According to r2SCAN meta-GGA, Zr4Os2In5 intermetallic [#55] has a heat of formation of -0.4 eV per atom.

At the HSE06 hybrid DFT level, K3AsSe3 [P213] shows a calculated band-gap energy of 3.0 eV.

According to r2SCAN meta-GGA, the (100) surface plane of grossular (Ca3Al2Si3O12) (remark: may be polar) has a surface formation energy of 1.8 J m-2.

According to phonons alone in r2SCAN, at 300 K, Sc3Zr2N4 [C2/m] has a r2SCAN electron mean free path at 300 K, including any spin-orbit correction of 6.6 nm and a resistivity due to electron-phonon scattering at 300 K of 39.92 μΩ cm.

According to HSE06 hybrid DFT, CuInTeS [#24] has a calculated minimum vertical gap between the valence and conduction bands of 0.81 eV and a calculated band gap with SOC of 0.68 eV.

According to r2SCAN meta-GGA, LiSrBS3 [#62] has a heat of formation of -1.5 eV per atom.

At the a calculation of effective masses (r2SCAN on HSE06's structure, without spin-orbit coupling) level, TiSn3O8 (titanium tin oxide) [#71] shows an electron effective mass for density of states calculations of 1.45 m0, a hole density-of-states effective mass of 1.62 m0, a mean hole effective mass m_h* of 1.67 m0, a minimum CB to CB+1 separation ΔE_min around the CBM of 0.45 eV, an electron effective mass in the lightest direction of 0.80 m0 and an electron effective mass in the heaviest direction of 2.34 m0.

According to HSE06 hybrid DFT, NaPt2Se3 (sodium platinum selenide) [#186] has a calculated minimum vertical gap between the valence and conduction bands of 1.70 eV and a calculated band gap with SOC of 1.54 eV.

At the r2SCAN meta-GGA level, Ca2Zr7O16 (calcium zirconium oxide) [#148] shows a heat of formation of -3.7 eV per atom.

According to r2SCAN meta-GGA, Mg8Ga intermetallic [#139] has an electron-phonon resistivity at 300 K along the direction of highest conductivity of 5.85 μΩ cm.

Experiment gives Sr(NO3)2 (Pa-3) a shear modulus of 11.5 GPa (293 K, Hill average of single-crystal elastic constants) and a Young's modulus of 30.9 GPa (293 K, Hill average of single-crystal elastic constants). According to r2SCAN meta-GGA, Sr(NO3)2 [#205] has a shear modulus of elasticity of 14 GPa and an elastic modulus (E) of 37 GPa.

At the r2SCAN meta-GGA level, Ca3AuGe3 (calcium gold germanide) [#59] shows a volume of 24 A^3/atom.

According to r2SCAN's bands fitted to HSE06's (with spin-orbit coupling), Cu2CdSiTe2Se2 [Fmm2] (temperature: 600, bands: hse06, doping: 19) has a band gap (+) or band overlap (−) of the band structure used, in HSE06 with SOC of 1.08 eV.

At the r2SCAN meta-GGA level, CaAlGeH [#186] shows a shear modulus of elasticity of 46 GPa and an elastic modulus (E) of 109 GPa.

At the r2SCAN+rVV10 level, Na4SnO3 [Cc] shows a magnetic moment per atom of 0.0 μ_B/atom.

According to HSE06 hybrid DFT, Li2TiTeO6 [#13] has a heat of formation of -2.0 eV per atom.